Calculated properties

| compound | space group | case | theory | remark | dipolar hyperfine constant T for ⁴⁷Ti (A∥ = a$_{iso}$ + 2T) [MHz] |
|---|---|---|---|---|---|
| MgO | - | Ti$_{Mg}$–Na$_{Mg}$ center, charge 0, spin 1/2, about Cs symmetry, nucleus: Ti with 6 O at 1.98 to 2.12 Å, part of the defect and with the most spin | HSE | transition-metal guests' couplings missed their lab check; the orbital term is left out, and may be large | 17.6 |
| baddeleyite-type HfO$_{2}$ | - | Li$_{i}$–Ti$_{Hf}$ center, charge -1, spin 1, about C1 symmetry, nucleus: Ti with 7 O at 2.09 to 2.38 Å and 1 Li at 2.31 Å, part of the defect and with the most spin | HSE | transition-metal guests' couplings missed their lab check; the orbital term is left out, and may be large | -3.33 |
| HfO$_{4}$Zr | Pc, monoclinic | Ti$_{Hf}$–Al$_{Hf}$ center, polar orthorhombic phase, Hf and Zr in alternate (001) planes, charge -2, spin 1/2, about C1 symmetry, nucleus: Ti with 6 O at 1.98 to 2.19 Å, part of the defect and with the most spin | HSE | transition-metal guests' couplings missed their lab check; the orbital term is left out, and may be large | 16.3 |
| rutile TiO2 | P42/mnm | Mg on Ti's site next to a vacancy of O, charge -1, spin 1/2, about C1 symmetry, nucleus: Ti with 6 O at 1.97 to 2.05 Å, with the most spin | PBEsol on HSE06 geometries | hardly checked against measurements for such a metal; the orbital term is left out, and may be large | 6.51 |